a-In–Ga–Zn–O with cation ratio In:Ga:Zn = 5:1:3, O atom (bonded to 3 In and 1 Zn; 2.44 Å from the defect) at an O vacancy (charge +2; the missing O was bonded to 2 In and 2 Zn; nearest metals In at 2.1 Å, Zn at 2.2 Å, In at 2.6 Å, Zn at 2.8 Å and In at 3.4 Å); r²SCAN (remark: not checked against measurements; a learned potential made the glass; without the cell's charged background, about 0.2 eV higher per unit of positive charge; with the core hole its sign may differ); initial-state ΔBE(O 1s) vs. the O mean in the defect-free film 0.66 eV; O 1s BE shift (initial state only, same atom, defective minus pristine) 0.63 eV
a-In–Ga–Zn–O with cation ratio In:Ga:Zn = 3:2:1, O atom (bonded to 1 In and 2 Ga; 3.03 Å from the defect) at an O vacancy holding two H (charge 0; as two H on metals; the missing O was bonded to 2 In, 1 Ga and 1 Zn; nearest metals Zn at 1.7 Å, Ga at 2.0 Å, In at 2.8 Å, In at 2.8 Å and In at 3.2 Å); r²SCAN (remark: not checked against measurements; a learned potential made the glass; includes a lasting rearrangement of the glass; with the core hole its sign may differ); initial-state ΔBE(O 1s) vs. the O mean in the defect-free film 0.21 eV; O 1s BE shift (initial state only, same atom, defective minus pristine) 0.13 eV
Ga2O3 in the amorphous state, O atom (bonded to 3 Ga; 2.46 Å from the defect) at an O vacancy with one H 2.9 Å away (charge -1; as H on metal; the missing O was bonded to 3 Ga; the metals nearest to the vacant site are Ga at 1.3 Å, Ga at 1.6 Å, Ga at 2.6 Å, Ga at 3.5 Å and Ga at 3.5 Å); r²SCAN (remark: not checked against measurements; a learned potential made the glass; metals trap two of the electrons; without the cell's charged background, about 0.2 eV higher per unit of positive charge; with the core hole its sign may differ); initial-state ΔBE(O 1s) vs. the O mean in the defect-free film -0.67 eV; O 1s BE shift (initial state only, same atom, defective minus pristine) -0.02 eV
a-In–Ga–Zn–O with cation ratio In:Ga:Zn = 2:3:1, O atom (bonded to 2 In and 1 Ga; 2.67 Å from the defect) at an O vacancy holding two H (charge 0; as two H on metals; the missing O was bonded to 1 In and 2 Ga; nearest metals In at 1.9 Å, Ga at 2.0 Å, Ga at 2.5 Å, Ga at 3.2 Å and Ga at 3.6 Å); r²SCAN (remark: not checked against measurements; a learned potential made the glass; includes a lasting rearrangement of the glass; with the core hole its sign may differ); initial-state ΔBE(O 1s) vs. the O mean in the defect-free film -0.31 eV; O 1s BE shift (initial state only, same atom, defective minus pristine) 0.05 eV
amorphous In-Ga mixed oxide with a molar In-to-Ga ratio of 1:1, O atom (bonded to 2 In and 1 Ga; 3.06 Å from the defect) at an O vacancy with one H 3.7 Å away (charge -1; as H on metal; the missing O was bonded to 1 In and 2 Ga; the metals nearest to the vacant site are In at 1.5 Å, In at 2.0 Å, In at 2.4 Å, In at 3.3 Å and Ga at 3.3 Å); r²SCAN (remark: not checked against measurements; a learned potential made the glass; it may ionize in a larger cell; metals trap two of the electrons, and in HSE06 such forms are almost never as stable as charge +1; without the cell's charged background, about 0.2 eV higher per unit of positive charge; with the core hole its sign may differ); initial-state ΔBE(O 1s) vs. the O mean in the defect-free film -0.25 eV; O 1s BE shift (initial state only, same atom, defective minus pristine) -0.12 eV
amorphous Ga-Zn mixed oxide with a molar Ga-to-Zn ratio of 5:1, O atom (bonded to 2 Ga and 1 Zn; 2.79 Å from the defect) at an O vacancy holding one H (charge -1; as H on metal; the missing O was bonded to 3 Ga; nearest metals Ga at 1.8 Å, Ga at 1.8 Å, Ga at 2.5 Å, Ga at 3.4 Å and Ga at 3.7 Å); r²SCAN (remark: not checked against measurements; a learned potential made the glass; metals trap two of the electrons; without the cell's charged background, about 0.2 eV higher per unit of positive charge; with the core hole its sign may differ); initial-state ΔBE(O 1s) vs. the O mean in the defect-free film -0.15 eV; O 1s BE shift (initial state only, same atom, defective minus pristine) -0.24 eV
amorphous In-Ga-Zn oxide (In:Ga:Zn = 1:3:2), O atom (bonded to 2 Ga and 1 Zn; 2.83 Å from the defect) at an O vacancy holding two H (charge +2; as one H on metal and a hydroxyl; the missing O was bonded to 1 Ga and 3 Zn; nearest metals Zn at 1.8 Å, Zn at 1.9 Å, Ga at 2.2 Å, Zn at 2.9 Å and Ga at 3.3 Å); r²SCAN (remark: not checked against measurements; a learned potential made the glass; without the cell's charged background, about 0.2 eV higher per unit of positive charge; with the core hole its sign may differ); initial-state ΔBE(O 1s) vs. the O mean in the defect-free film -0.02 eV; O 1s BE shift (initial state only, same atom, defective minus pristine) 0.08 eV
underdense amorphous InGaZnO4 of density 5.53 g/cm³, O atom (bonded to 4 In; 2.54 Å from the defect) at an O vacancy (charge 0; the missing O was bonded to 2 In and 2 Ga; nearest metals Ga at 1.8 Å, In at 1.9 Å, Ga at 2.4 Å, In at 2.6 Å and Ga at 3.4 Å); r²SCAN (remark: not checked against measurements; a learned potential made the glass; with the core hole its sign may differ); initial-state ΔBE(O 1s) vs. the O mean in the defect-free film 0.21 eV; O 1s BE shift (initial state only, same atom, defective minus pristine) 0.15 eV
a-In–Ga–Zn–O with cation ratio In:Ga:Zn = 1:4:1, O atom (bonded to 2 In, 1 Ga and 1 Zn; 2.88 Å from the defect) at an O vacancy holding one H (charge -1; as H on metal; the missing O was bonded to 2 Ga and 1 Zn; nearest metals Ga at 1.5 Å, Ga at 1.5 Å, Zn at 2.1 Å, Zn at 3.5 Å and Zn at 3.6 Å); r²SCAN (remark: not checked against measurements; a learned potential made the glass; metals trap two of the electrons, and in HSE06 such forms are almost never as stable as charge +1; without the cell's charged background, about 0.2 eV higher per unit of positive charge; with the core hole its sign may differ); initial-state ΔBE(O 1s) vs. the O mean in the defect-free film 0.10 eV; O 1s BE shift (initial state only, same atom, defective minus pristine) -0.15 eV
amorphous In-Ga oxide (In:Ga = 1:2), O atom (bonded to 3 Ga; 3.78 Å from the defect) at an O vacancy holding one H (charge -1; as H on metal; the missing O was bonded to 3 Ga; nearest metals Ga at 1.6 Å, In at 2.2 Å, Ga at 2.3 Å, Ga at 2.9 Å and Ga at 3.4 Å); r²SCAN (remark: not checked against measurements; a learned potential made the glass; metals trap two of the electrons, and in HSE06 such forms are almost never as stable as charge +1; without the cell's charged background, about 0.2 eV higher per unit of positive charge; with the core hole its sign may differ); initial-state ΔBE(O 1s) vs. the O mean in the defect-free film 0.20 eV; O 1s BE shift (initial state only, same atom, defective minus pristine) -0.20 eV
amorphous Ga-Zn mixed oxide with a molar Ga-to-Zn ratio of 1:5, O atom (bonded to 1 Ga and 3 Zn; 3.14 Å from the defect) at an O vacancy holding one H (charge +1; as H on metal; the missing O was bonded to 4 Zn; nearest metals Zn at 1.8 Å, Zn at 1.9 Å, Zn at 2.6 Å, Zn at 2.7 Å and Zn at 3.1 Å); r²SCAN (remark: not checked against measurements; a learned potential made the glass; without the cell's charged background, about 0.2 eV higher per unit of positive charge; with the core hole its sign may differ); initial-state ΔBE(O 1s) vs. the O mean in the defect-free film 0.81 eV; O 1s BE shift (initial state only, same atom, defective minus pristine) -0.01 eV
a-In–Ga–Zn–O with cation ratio In:Ga:Zn = 1:1:4, O atom (bonded to 2 In and 1 Zn; to 2 In and 2 Zn without the defect; 2.67 Å from the defect) at an O vacancy holding two H (charge +2; as one H on metal and a hydroxyl; the missing O was bonded to 1 In, 1 Ga and 2 Zn; nearest metals Ga at 1.9 Å, Zn at 2.0 Å, In at 2.6 Å, Ga at 3.3 Å and Zn at 3.5 Å); r²SCAN (remark: not checked against measurements; a learned potential made the glass; the structure isn't a minimum in HSE06; without the cell's charged background, about 0.2 eV higher per unit of positive charge; with the core hole its sign may differ); initial-state ΔBE(O 1s) vs. the O mean in the defect-free film 0.71 eV; O 1s BE shift (initial state only, same atom, defective minus pristine) -0.09 eV
a-In–Ga–Zn–O with cation ratio In:Ga:Zn = 3:1:1, O atom (bonded to 3 In and 1 Zn; 3.91 Å from the defect) at an O vacancy holding one H (charge -1; as H on metal; the missing O was bonded to 3 In and 1 Zn; nearest metals In at 2.0 Å, Zn at 2.2 Å, In at 2.3 Å, In at 2.3 Å and Ga at 3.0 Å); r²SCAN (remark: not checked against measurements; a learned potential made the glass; it may ionize in a larger cell; metals trap two of the electrons, and in HSE06 such forms are almost never as stable as charge +1; includes a lasting rearrangement of the glass; without the cell's charged background, about 0.2 eV higher per unit of positive charge; with the core hole its sign may differ); initial-state ΔBE(O 1s) vs. the O mean in the defect-free film -0.32 eV; O 1s BE shift (initial state only, same atom, defective minus pristine) -0.11 eV
amorphous In-Zn oxide (In:Zn = 1:5), O atom (bonded to 1 In and 3 Zn; 3.45 Å from the defect) at an O vacancy (charge 0; the missing O was bonded to 1 In and 3 Zn; nearest metals Zn at 1.6 Å, Zn at 2.1 Å, Zn at 2.3 Å, In at 2.6 Å and Zn at 3.3 Å); r²SCAN (remark: not checked against measurements; a learned potential made the glass; with the core hole its sign may differ); initial-state ΔBE(O 1s) vs. the O mean in the defect-free film 0.58 eV; O 1s BE shift (initial state only, same atom, defective minus pristine) 0.07 eV
amorphous In-Zn oxide (In:Zn = 1:1), O atom (bonded to 2 In and 2 Zn; 3.00 Å from the defect) at an O vacancy with one H 2.3 Å away (charge -1; as H on metal; the missing O was bonded to 1 In and 3 Zn; the metals nearest to the vacant site are In at 1.9 Å, Zn at 2.0 Å, Zn at 2.2 Å, Zn at 2.2 Å and In at 3.0 Å); r²SCAN (remark: not checked against measurements; a learned potential made the glass; it may ionize in a larger cell; metals trap two of the electrons, and in HSE06 such forms are almost never as stable as charge +1; without the cell's charged background, about 0.2 eV higher per unit of positive charge; with the core hole its sign may differ); initial-state ΔBE(O 1s) vs. the O mean in the defect-free film -0.24 eV; O 1s BE shift (initial state only, same atom, defective minus pristine) -0.03 eV
amorphous In-Ga-Zn oxide (In:Ga:Zn = 3:1:2), O atom (bonded to 1 Ga and 3 Zn; 3.26 Å from the defect) at interstitial H (charge -1; as a hydroxyl; nearest metals Ga at 2.6 Å, In at 2.7 Å, In at 2.7 Å, Zn at 2.8 Å and Zn at 2.8 Å); r²SCAN (remark: not checked against measurements; a learned potential made the glass; metals trap two of the electrons, and in HSE06 such forms are almost never as stable as charge +1; includes a lasting rearrangement of the glass; without the cell's charged background, about 0.2 eV higher per unit of positive charge; with the core hole its sign may differ); initial-state ΔBE(O 1s) vs. the O mean in the defect-free film -0.34 eV; O 1s BE shift (initial state only, same atom, defective minus pristine) -0.07 eV